DFT results

Within PET-OMat, harmonic, on a structure that the potential relaxed and DFT didn't, CaFeIn3O4 (R-3m) is found to have a lowest Γ-point optical phonon frequency from a machine-learned potential (negative if imaginary) of 47 cm-1, a MLIP highest zone-center phonon frequency without the non-analytical correction of 495 cm-1, a lowest cell-doubling zone-boundary phonon frequency (MLIP, imaginary modes shown as negative) of 9 cm-1, a MLIP minimum phonon frequency ω_min (negative if imaginary, otherwise 0) of 0 cm-1, an upper limit of the phonon spectrum predicted by an ML potential of 495 cm-1 and an average vibrational frequency calculated with a machine-learned force field of 241 cm-1. CsClO4 (No. 173) was studied in a learned potential, harmonic, on a structure that the potential relaxed and DFT didn't, where its lowest Γ-point optical phonon frequency from a machine-learned potential (negative if imaginary) equals 35 cm-1, its MLIP highest zone-center phonon frequency without the non-analytical correction equals 1146 cm-1, its lowest cell-doubling zone-boundary phonon frequency (MLIP, imaginary modes shown as negative) equals 15 cm-1, its MLIP minimum phonon frequency ω_min (negative if imaginary, otherwise 0) equals 0 cm-1, its upper limit of the phonon spectrum predicted by an ML potential equals 1180 cm-1 and its average vibrational frequency calculated with a machine-learned force field equals 434 cm-1. NiCu6Sn (No. 59) was studied in PET-MAD, harmonic, on a structure that the potential relaxed and DFT didn't, where its lowest Γ-point optical phonon frequency from a machine-learned potential (negative if imaginary) equals 13 cm-1, its MLIP highest zone-center phonon frequency without the non-analytical correction equals 260 cm-1, its lowest cell-doubling zone-boundary phonon frequency (MLIP, imaginary modes shown as negative) equals 7 cm-1, its MLIP minimum phonon frequency ω_min (negative if imaginary, otherwise 0) equals 0 cm-1, its upper limit of the phonon spectrum predicted by an ML potential equals 268 cm-1 and its average vibrational frequency calculated with a machine-learned force field equals 164 cm-1. TiMo4Ga2 (Pmm2) was studied in PET-MAD, harmonic, on a structure that the potential relaxed and DFT didn't, where its lowest Γ-point optical phonon frequency from a machine-learned potential (negative if imaginary) equals 24 cm-1, its MLIP highest zone-center phonon frequency without the non-analytical correction equals 313 cm-1, its lowest cell-doubling zone-boundary phonon frequency (MLIP, imaginary modes shown as negative) equals 12 cm-1, its MLIP minimum phonon frequency ω_min (negative if imaginary, otherwise 0) equals 0 cm-1, its upper limit of the phonon spectrum predicted by an ML potential equals 313 cm-1 and its average vibrational frequency calculated with a machine-learned force field equals 185 cm-1. AgSc2O2(PO4) (No. 14) was studied in PET-MAD, harmonic, on a structure that the potential relaxed and DFT didn't, where its lowest Γ-point optical phonon frequency from a machine-learned potential (negative if imaginary) equals 53 cm-1, its MLIP highest zone-center phonon frequency without the non-analytical correction equals 1083 cm-1, its lowest cell-doubling zone-boundary phonon frequency (MLIP, imaginary modes shown as negative) equals 38 cm-1, its MLIP minimum phonon frequency ω_min (negative if imaginary, otherwise 0) equals 0 cm-1, its upper limit of the phonon spectrum predicted by an ML potential equals 1097 cm-1 and its average vibrational frequency calculated with a machine-learned force field equals 404 cm-1. Within PET-MAD, harmonic, on a structure that the potential relaxed and DFT didn't, Mg3O2S (No. 71) is found to have a lowest Γ-point optical phonon frequency from a machine-learned potential (negative if imaginary) of 129 cm-1, a MLIP highest zone-center phonon frequency without the non-analytical correction of 550 cm-1, a lowest cell-doubling zone-boundary phonon frequency (MLIP, imaginary modes shown as negative) of 92 cm-1, a MLIP minimum phonon frequency ω_min (negative if imaginary, otherwise 0) of 0 cm-1, an upper limit of the phonon spectrum predicted by an ML potential of 663 cm-1 and an average vibrational frequency calculated with a machine-learned force field of 340 cm-1. YScHfSe5 (No. 5) was studied in a learned potential, harmonic, on a structure that the potential relaxed and DFT didn't, where its lowest Γ-point optical phonon frequency from a machine-learned potential (negative if imaginary) equals 10 cm-1, its MLIP highest zone-center phonon frequency without the non-analytical correction equals 294 cm-1, its lowest cell-doubling zone-boundary phonon frequency (MLIP, imaginary modes shown as negative) equals 3 cm-1, its MLIP minimum phonon frequency ω_min (negative if imaginary, otherwise 0) equals 0 cm-1, its upper limit of the phonon spectrum predicted by an ML potential equals 309 cm-1 and its average vibrational frequency calculated with a machine-learned force field equals 151 cm-1. AuIrO4 (No. 166) was studied in PET-MAD, harmonic, on a structure that the potential relaxed and DFT didn't, where its lowest Γ-point optical phonon frequency from a machine-learned potential (negative if imaginary) equals 92 cm-1, its MLIP highest zone-center phonon frequency without the non-analytical correction equals 746 cm-1, its lowest cell-doubling zone-boundary phonon frequency (MLIP, imaginary modes shown as negative) equals 54 cm-1, its MLIP minimum phonon frequency ω_min (negative if imaginary, otherwise 0) equals 0 cm-1, its upper limit of the phonon spectrum predicted by an ML potential equals 754 cm-1 and its average vibrational frequency calculated with a machine-learned force field equals 359 cm-1. La3Ag3Al2 (No. 25) was studied in PET-OMat, harmonic, on a structure that the potential relaxed and DFT didn't, where its lowest Γ-point optical phonon frequency from a machine-learned potential (negative if imaginary) equals 12 cm-1, its MLIP highest zone-center phonon frequency without the non-analytical correction equals 258 cm-1, its lowest cell-doubling zone-boundary phonon frequency (MLIP, imaginary modes shown as negative) equals -13 cm-1, its MLIP minimum phonon frequency ω_min (negative if imaginary, otherwise 0) equals -13 cm-1 and its upper limit of the phonon spectrum predicted by an ML potential equals 263 cm-1. NiSc2Se5 (No. 8) was studied in PET-OMat, harmonic, on a structure that the potential relaxed and DFT didn't, where its lowest Γ-point optical phonon frequency from a machine-learned potential (negative if imaginary) equals 21 cm-1, its MLIP highest zone-center phonon frequency without the non-analytical correction equals 314 cm-1, its lowest cell-doubling zone-boundary phonon frequency (MLIP, imaginary modes shown as negative) equals 11 cm-1, its MLIP minimum phonon frequency ω_min (negative if imaginary, otherwise 0) equals 0 cm-1, its upper limit of the phonon spectrum predicted by an ML potential equals 314 cm-1 and its average vibrational frequency calculated with a machine-learned force field equals 156 cm-1. BaRu2O5 (No. 160) was studied in PET-OMat, harmonic, on a structure that the potential relaxed and DFT didn't, where its lowest Γ-point optical phonon frequency from a machine-learned potential (negative if imaginary) equals 57 cm-1, its MLIP highest zone-center phonon frequency without the non-analytical correction equals 678 cm-1, its lowest cell-doubling zone-boundary phonon frequency (MLIP, imaginary modes shown as negative) equals 26 cm-1, its MLIP minimum phonon frequency ω_min (negative if imaginary, otherwise 0) equals 0 cm-1, its upper limit of the phonon spectrum predicted by an ML potential equals 678 cm-1 and its average vibrational frequency calculated with a machine-learned force field equals 316 cm-1. Within PET-OMat, harmonic, on a structure that the potential relaxed and DFT didn't, PtAlCrSe4 (No. 10) is found to have a lowest Γ-point optical phonon frequency from a machine-learned potential (negative if imaginary) of -4 cm-1, a MLIP highest zone-center phonon frequency without the non-analytical correction of 384 cm-1, a lowest cell-doubling zone-boundary phonon frequency (MLIP, imaginary modes shown as negative) of -5 cm-1 and an upper limit of the phonon spectrum predicted by an ML potential of 399 cm-1. InZr2SiN5 (C2/c) was studied in PET-MAD, harmonic, on a structure that the potential relaxed and DFT didn't, where its lowest Γ-point optical phonon frequency from a machine-learned potential (negative if imaginary) equals 78 cm-1, its MLIP highest zone-center phonon frequency without the non-analytical correction equals 917 cm-1, its lowest cell-doubling zone-boundary phonon frequency (MLIP, imaginary modes shown as negative) equals 47 cm-1, its MLIP minimum phonon frequency ω_min (negative if imaginary, otherwise 0) equals 0 cm-1, its upper limit of the phonon spectrum predicted by an ML potential equals 955 cm-1 and its average vibrational frequency calculated with a machine-learned force field equals 414 cm-1. SrScO (P2/m) was studied in PET-OMat, harmonic, on a structure that the potential relaxed and DFT didn't, where its lowest Γ-point optical phonon frequency from a machine-learned potential (negative if imaginary) equals 9 cm-1, its MLIP highest zone-center phonon frequency without the non-analytical correction equals 474 cm-1, its lowest cell-doubling zone-boundary phonon frequency (MLIP, imaginary modes shown as negative) equals 5 cm-1, its MLIP minimum phonon frequency ω_min (negative if imaginary, otherwise 0) equals 0 cm-1, its upper limit of the phonon spectrum predicted by an ML potential equals 475 cm-1 and its average vibrational frequency calculated with a machine-learned force field equals 221 cm-1. Within PET-MAD, harmonic, on a structure that the potential relaxed and DFT didn't, Ag2IrWO6 (P-1) is found to have a lowest Γ-point optical phonon frequency from a machine-learned potential (negative if imaginary) of 10 cm-1, a MLIP highest zone-center phonon frequency without the non-analytical correction of 954 cm-1, a lowest cell-doubling zone-boundary phonon frequency (MLIP, imaginary modes shown as negative) of 6 cm-1, a MLIP minimum phonon frequency ω_min (negative if imaginary, otherwise 0) of 0 cm-1, an upper limit of the phonon spectrum predicted by an ML potential of 956 cm-1 and an average vibrational frequency calculated with a machine-learned force field of 323 cm-1. Within PET-MAD, harmonic, on a structure that the potential relaxed and DFT didn't, YMo5 (No. 123) is found to have a lowest Γ-point optical phonon frequency from a machine-learned potential (negative if imaginary) of 6 cm-1, a MLIP highest zone-center phonon frequency without the non-analytical correction of 237 cm-1, a lowest cell-doubling zone-boundary phonon frequency (MLIP, imaginary modes shown as negative) of -25 cm-1, a MLIP minimum phonon frequency ω_min (negative if imaginary, otherwise 0) of -25 cm-1 and an upper limit of the phonon spectrum predicted by an ML potential of 237 cm-1. BaHgGe2O6 (No. 4) was studied in PET-OMat, harmonic, on a structure that the potential relaxed and DFT didn't, where its lowest Γ-point optical phonon frequency from a machine-learned potential (negative if imaginary) equals 27 cm-1, its MLIP highest zone-center phonon frequency without the non-analytical correction equals 799 cm-1, its lowest cell-doubling zone-boundary phonon frequency (MLIP, imaginary modes shown as negative) equals 16 cm-1 and its upper limit of the phonon spectrum predicted by an ML potential equals 814 cm-1. Within PET-MAD, harmonic, on a structure that the potential relaxed and DFT didn't, NiAlAsSe (No. 156) is found to have a lowest Γ-point optical phonon frequency from a machine-learned potential (negative if imaginary) of 11 cm-1, a MLIP highest zone-center phonon frequency without the non-analytical correction of 475 cm-1, a lowest cell-doubling zone-boundary phonon frequency (MLIP, imaginary modes shown as negative) of 5 cm-1, a MLIP minimum phonon frequency ω_min (negative if imaginary, otherwise 0) of 0 cm-1, an upper limit of the phonon spectrum predicted by an ML potential of 475 cm-1 and an average vibrational frequency calculated with a machine-learned force field of 197 cm-1. Within a learned potential, harmonic, on a structure that the potential relaxed and DFT didn't, AgSbS2 (No. 227) is found to have a lowest Γ-point optical phonon frequency from a machine-learned potential (negative if imaginary) of -8 cm-1, a MLIP highest zone-center phonon frequency without the non-analytical correction of 257 cm-1, a lowest cell-doubling zone-boundary phonon frequency (MLIP, imaginary modes shown as negative) of -107 cm-1, a MLIP minimum phonon frequency ω_min (negative if imaginary, otherwise 0) of -107 cm-1 and an upper limit of the phonon spectrum predicted by an ML potential of 271 cm-1. Within PET-OMat, harmonic, on a structure that the potential relaxed and DFT didn't, Sn3VO5 (No. 14) is found to have a lowest Γ-point optical phonon frequency from a machine-learned potential (negative if imaginary) of 9 cm-1, a MLIP highest zone-center phonon frequency without the non-analytical correction of 691 cm-1, a lowest cell-doubling zone-boundary phonon frequency (MLIP, imaginary modes shown as negative) of 2 cm-1, a MLIP minimum phonon frequency ω_min (negative if imaginary, otherwise 0) of 0 cm-1, an upper limit of the phonon spectrum predicted by an ML potential of 704 cm-1 and an average vibrational frequency calculated with a machine-learned force field of 315 cm-1. Within PET-OMat, harmonic, on a structure that the potential relaxed and DFT didn't, SrMn(CO3)2 (No. 11) is found to have a lowest Γ-point optical phonon frequency from a machine-learned potential (negative if imaginary) of -94 cm-1, a MLIP highest zone-center phonon frequency without the non-analytical correction of 1534 cm-1, a lowest cell-doubling zone-boundary phonon frequency (MLIP, imaginary modes shown as negative) of -95 cm-1, a MLIP minimum phonon frequency ω_min (negative if imaginary, otherwise 0) of -95 cm-1 and an upper limit of the phonon spectrum predicted by an ML potential of 1597 cm-1. Pd2InSi (No. 11) was studied in PET-MAD, harmonic, on a structure that the potential relaxed and DFT didn't, where its lowest Γ-point optical phonon frequency from a machine-learned potential (negative if imaginary) equals 57 cm-1, its MLIP highest zone-center phonon frequency without the non-analytical correction equals 344 cm-1, its lowest cell-doubling zone-boundary phonon frequency (MLIP, imaginary modes shown as negative) equals -43 cm-1, its MLIP minimum phonon frequency ω_min (negative if imaginary, otherwise 0) equals -43 cm-1 and its upper limit of the phonon spectrum predicted by an ML potential equals 349 cm-1. Within PET-MAD, harmonic, on a structure that the potential relaxed and DFT didn't, SrAu4S3 (No. 11) is found to have a lowest Γ-point optical phonon frequency from a machine-learned potential (negative if imaginary) of 5 cm-1, a MLIP highest zone-center phonon frequency without the non-analytical correction of 414 cm-1, a lowest cell-doubling zone-boundary phonon frequency (MLIP, imaginary modes shown as negative) of 3 cm-1, a MLIP minimum phonon frequency ω_min (negative if imaginary, otherwise 0) of 0 cm-1, an upper limit of the phonon spectrum predicted by an ML potential of 414 cm-1 and an average vibrational frequency calculated with a machine-learned force field of 151 cm-1. BaV2F12 (Fd-3) was studied in a learned potential, harmonic, on a structure that the potential relaxed and DFT didn't, where its lowest Γ-point optical phonon frequency from a machine-learned potential (negative if imaginary) equals 23 cm-1, its MLIP highest zone-center phonon frequency without the non-analytical correction equals 774 cm-1, its lowest cell-doubling zone-boundary phonon frequency (MLIP, imaginary modes shown as negative) equals 6 cm-1, its MLIP minimum phonon frequency ω_min (negative if imaginary, otherwise 0) equals 0 cm-1, its upper limit of the phonon spectrum predicted by an ML potential equals 774 cm-1 and its average vibrational frequency calculated with a machine-learned force field equals 304 cm-1.